DFT results

RhPd12Pt3 (P4/mmm, No. 123) by r²SCAN -> calculated energy gap 0.00 eV
PbPtCrO6 (P-31c, No. 163) by r²SCAN -> ΔE to next VB (same spin) 0.00 eV
Ti3Ni2Rh (P4/mmm) by r²SCAN -> shortest Ti–Ni distance 2.50 angstrom, shortest Ti–Rh distance 2.67 angstrom
RbLi2TeI (I4mm, No. 107) by r²SCAN+rVV10 -> calculated smallest direct gap 3.29 eV, calculated band gap including spin-orbit coupling 3.04 eV